Simulation summary

[r2SCAN] Sn-substituted BP (F-43m, 1.56% Sn occupancy on the B site, 6.7×10²⁰ cm⁻³), periodic neutral impurities, r2SCAN lattice of the undoped host (remark: not checked against measurements): change from spin-orbit coupling in the Fermi level's depth in the band (undoped host with as many electrons in rigid bands) = 0.000 eV
[r2SCAN on r2SCAN+rVV10 geometries] 2H-MoS₂:V (P63/mmc, [V] = 5.8×10²⁰ cm⁻³, 3.12% of Mo sites), bulk layered solid, periodic dopant array in the neutral charge state, lattice constrained to that of the undoped solid (r2SCAN+rVV10) (remark: not checked against measurements): change from spin-orbit coupling in the Fermi level's depth in the band (undoped host with as many holes in rigid bands) = 0.000 eV
[r2SCAN on r2SCAN+rVV10 geometries] 2H-WSe₂ (P63/mmc) with 6.25% of the Se atoms replaced by Cl (2.0×10²¹ cm⁻³), bulk layered solid, periodic dopant array in the neutral charge state, lattice constrained to that of the undoped solid (r2SCAN+rVV10) (remark: not checked against measurements): change from spin-orbit coupling in the Fermi level's depth in the band (undoped host with as many electrons in rigid bands) = -0.016 eV
[r2SCAN] Cl_O-doped α-Ga₂O₃ (R-3c) at 4.17% O-site occupancy (2.6×10^21 cm^-3), periodic neutral impurities, r2SCAN lattice of the undoped host (remark: not checked against measurements): change from spin-orbit coupling in the Fermi level's depth in the band (undoped host with as many electrons in rigid bands) = 0.000 eV
[r2SCAN] Ge (Fd-3m) doped with 0.781 at.% substitutional V (3.4×10²⁰ cm⁻³), periodic array of neutral dopants, at the undoped r2SCAN lattice, conduction band edge taken at L (remark: not checked against measurements): change from spin-orbit coupling in the Fermi level's depth in the band (undoped host with as many holes in rigid bands) = 0.088 eV